First-principles data

When the gas-phase protonolysis TS for PtF6 + HN(CH3)2 → Pt(N(CH3)2)F5 + HF (on the singlet surface) is calculated with ωB97X-D3(BJ) (remark: spin-contaminated), the breaking Pt–F bond length is 2.64 Å, the Mayer bond order of the scissile platinum–fluorine bond is 0.17, the breaking H–N bond length is 1.57 Å, the Mayer bond order of the scissile hydrogen–nitrogen bond is 0.13, the bond-forming Pt···N distance is 2.71 Å and the MBO of the forming Pt–N bond is 0.18.